## bare α-Al2O3(0001), ordered monolayer of the sulfonic acid C4H10O3S (R-SO3H → RSO3* + H*, R = butyl, H* on a surface anion), 2.56 molecules per nm², 1 per cell
rev-vdW-DF2 results
no. of gauche bonds in tails: 0 per cell
average number of bonds to the surface: 1 per molecule
O(molecule)–Al(surface) bond length: 1.80 Å

## interstitial O2 in amorphous Ga-Zn-O (Ga:Zn = 5:1), void-adjacent site whose q = 0 configuration is triplet O2 with neither O metal-bound
HSE06 results
remark: a learned potential made the glass; not checked against measurements, and a related check on crystals missed; one site in one model
effective correlation energy U: 0.05 eV

## wurtzite AlN (space group P63mc), Sr on Al's site
HSE06 results
remark: a lower state may be missing; a further charge may be stable; not checked against measurements
minimum stable charge state: -1 e

## isolated neutral Cu–Y diatomic system, lowest state found, head-on (180° c.m. scattering), c.m. energies
scalar-relativistic LDA results
remark: not checked against measurements
internuclear separation at closest approach for E = 1 eV: 1.779 Å
internuclear separation at closest approach for E = 3 eV: 1.678 Å
internuclear separation at closest approach for E = 10 eV: 1.487 Å
internuclear separation at closest approach for E = 30 eV: 1.273 Å
internuclear separation at closest approach for E = 100 eV: 1.023 Å
internuclear separation at closest approach for E = 300 eV: 0.805 Å

## hexagonal Ag5Ba (space group P6/mmm), monocrystalline with (11-20) top facet, current flow in the plane of that facet and normal to [0001], zero surface specularity
r2SCAN + a Boltzmann size-effect model results
remark: not checked against measurements; its bulk resistivity comes from a calculation that missed its lab check
295 K resistivity of a square nanowire, 5 nm × 5 nm cross-section: 90.1 μΩ cm
295 K resistivity of a square nanowire, 10 nm × 10 nm cross-section: 63.0 μΩ cm
295 K resistivity of a square nanowire, 20 nm × 20 nm cross-section: 49.7 μΩ cm

## Cu(111) (bare) vs. AlN(0001) (top Al atoms: 75% NH2, 25% NH3), initial uptake of bis(cyclopentadienyl)dimethylhafnium with no inhibitor, under 10 Pa of precursor
transition-state theory on optB88-vdW//r2SCAN+rVV10 (no better than guessing on published processes) results
remark: r2SCAN+rVV10 missed its lab check on sticking probabilities; first steps on ideal surfaces, not a film's selectivity; the limits are for a further step that takes 1 s or no time; this approach missed its lab check on selectivity; uptake on AlN is rough; uptake on Cu(111) may be too high
lower limit of log10 of the uptake-rate ratio Cu(111)/AlN at 150 °C: 11.5
lower limit of log10 of the uptake-rate ratio Cu(111)/AlN at 250 °C: 9.0
lower limit of log10 of the uptake-rate ratio Cu(111)/AlN at 350 °C: 7.5
upper limit of log10 of the uptake rate on Cu(111) over that on AlN at 150 °C: 17.2
upper limit of log10 of the uptake rate on Cu(111) over that on AlN at 250 °C: 13.8
upper limit of log10 of the uptake rate on Cu(111) over that on AlN at 350 °C: 11.5

## amorphous HfO2 and amorphous SiO2 between TiN(001) electrodes with 1.7 more O per nm², added F atom (bonded to 1 Ti at 1.98 Å and 1 Hf at 2.14 Å with an angle of 103°; 1.8 Å into the amorphous HfO2 from the electrode's outer plane) at interstitial F (1.8 Å into the amorphous HfO2 from the electrode's outer plane) in a stack
r2SCAN results
remark: one small model of the interface; includes a wider rearrangement of the stack
F Bader charge (ground state): -0.78 e
occupancy gain of the atom carrying the core hole (states within about ±1 eV of EF): 0.00

## Al dissolved interstitially in a-Si:H with 10% H, q = +1 e, averaged over the simulation cells
HSE06 on r2SCAN geometries results
remark: not checked against measurements; a learned potential made the glass; a saddle is unconfirmed; an electronic state is unsure
migration barrier over 10 Å from the lowest-energy site: 2.34 eV

## the reaction CH2C(C)CH* + O* → CH2C(C)C* + OH* on Ru(10-15)
rev-vdW-DF2 results
remark: not checked against measurements
reaction energy with each species adsorbed separately: 0.28 eV

## MoP (space group P-6m2), free-standing 1.75 nm thick (0001) film, 11 atomic layers, both faces Mo-terminated, with 5.5 F atoms/nm² adsorbed in an ordered layer on the top face, 300 K, current along [11-20]
PBEsol + non-self-consistent spin-orbit coupling on rescaled r2SCAN geometries results
remark: not checked against measurements
conductance per unit width in the ballistic limit: 12.6 G₀/nm
ballistic conductance per unit area: 0.561 ×10¹⁵ S/m²
(G_bal/A)/(G_bal/A)_bulk: 0.895
conductivity ratio σ/σ_bulk assuming equal, constant relaxation times: 0.507
ballistic conductance normalized to the clean-film value in the same crystallographic direction: 0.915

## bare Si(001)-2×1, band of the Ge-H stretch of GeH bonded to three Si (one mode per cell) at the reacting site after the step SiH3CH3(g) → SiH2CH3* + H* (at neighbouring atoms of two dimers in one row (bare Ge and bare Ge)), cell area 2.4 nm²
PBEsol results
remark: not checked against measurements; the product may have lower forms
surface-normal component of the infrared intensity per cell: 17 km/mol

## gas-phase reaction SnH2(NH3) → SnH2 + NH3
PBE0-D3(BJ) results
remark: not checked against measurements
bond dissociation enthalpy at 298 K: 86.3 kJ/mol
ΔS(298 K, 1 bar) for the reaction: 124 J/(mol K)

## TiBr4 adsorbed on bare Cu(111), coverage 1.14 per nm², intact
rev-vdW-DF2 results
shortest adsorbate–surface Ti–Cu distance: 2.35 Å

## ferroelectric orthorhombic zirconium dioxide, Ge(Zr)
HSE06 results
minimum stable charge state: -2 e

## aqueous conversion of [Zn(C3H2O4)2(H2O)]²⁻ (trigonal bipyramidal, singlet, ligand bound by 4 carboxyl O) to [Zn(C3H2O4)2]²⁻ (tetrahedral, singlet, ligand bound by 4 carboxyl O), balanced by liquid water; ligand, in any protonation state: malonate
LC-ωPBE-D3(BJ)/SMD//B3LYP-D4 with no outer waters results
remark: not checked against measurements
standard Gibbs free energy change at 25 °C: -8.9 kJ/mol

## EtCpH adsorbed on Co(0001), EtCpH: 1-ethylcyclopentadiene
detailed balance with unit sticking on r2SCAN+rVV10//rev-vdW-DF2 results
remark: the same calculation in rev-vdW-DF2 missed its lab check on binding energies
log10(k_des/s⁻¹) at 200 °C: -2.0
log10(k_des/s⁻¹) at 300 °C: 1.6
log10(k_des/s⁻¹) at 400 °C: 4.0